Calculated properties

Compound, Space group, Case, Functional, Computed E_gap [eV], experiment
TlCdCrCl6, P312, "(11-20) surface, 9.7 Å film", GGA-PBEsol, 0.84, -
HgP2(100) surface, Pna2_1, thickness t = 9.8 Å, HISS, 2.06, -
AuSrP, P-6m2, -, r²SCAN, 0.00, -
CrW2, Cmcm, -, r²SCAN, 0.00, -
InRuLa, P-62m, -, HSE, 0.00, -
InSc2Y3N6(100) surface, C2/m, thickness t = 5.0 Å, HSE, 0.19, -
PdPtS4, C2/m, -, HSE06+D3(BJ), 0.00, -
InSnCrF6, P3, -, HSEsol, 3.57, -
V5Se2S2, C2/m, -, r2SCAN+rVV10, 0.00, -
Rb2TeCl4Br2, I4/mmm, -, TM, 2.34, -
Cu2LaSrSb2(11-20) surface, P-3m1, thickness t = 4.4 Å, HSE, 0.00, -
Fe7Mn(100) surface, I4/mmm, thickness t = 7.9 Å, HSE, 0.00, -
Ag6AsPO8, R3, -, GGA-PBEsol, 0.49, -
NbTa4C4, I4/m, -, HSE, 0.00, -
ZnTi2Zr3, -, "(110) surface slab, thickness ≈ 9 Å, Mn substituted for the outermost Ti", vdW-DF3-opt1, 0.00, -
Hf2Ta2C3, C2/m, -, GGA-PBEsol, 0.00, -
AlIrO4, P2_1/c, -, r²SCAN, 0.00, -
MnMg4STe4(100) surface, I-4, thickness t = 9.8 Å, HSE, 1.86, -
ReRa2AgS5O, I4mm, -, HSE, 0.00, -
PdTa2(010) surface, Fmmm, thickness t = 12.8 Å, HSE12, 0.00, -
In3Mg8(001) surface, C2/m, thickness t = 11.1 Å, mBEEF, 0.00, -
PbSnSTe, Cm, "(010) surface, 10.7 Å film", HISS, 0.94, -
YGe, Pnma, "(100) surface, 11.8 Å film", HSEsol, 0.00, "bulk YGe (Cmcm): band gap 0 eV (metallic, no gap)"
NiAuSn4, P4/mmm, "(101) surface, 3.7 Å film", BEEF-vdW, 0.00, -
Po3Bi2, R-3m, -, rev-vdW-DF2, 0.00, -
Pt2TaMg, -, "(110) surface slab, thickness ≈ 12 Å, Cd substituted for the outermost Mg", GGA-PBEsol, 0.00, -
Fe10Si, -, "(100) surface slab, thickness ≈ 10 Å, Ni substituted for the outermost Fe", HSE, 0.00, -
AlGaS3, Pnma, -, HISS, 4.34, -
PdYBC(100) surface, P4/nmm, thickness t = 5.6 Å, r2SCAN+D3(BJ), 0.00, -
RhSr2, -, "(111) surface slab, thickness ≈ 8 Å, La substituted for the outermost Sr", MS-B86bl, 0.00, -
CoFeSrSi2(100) surface, I-4m2, thickness t = 5.9 Å, LDA, 0.00, -
Zn2Ca3Si4, C2/m, -, HSE12s, 0.00, -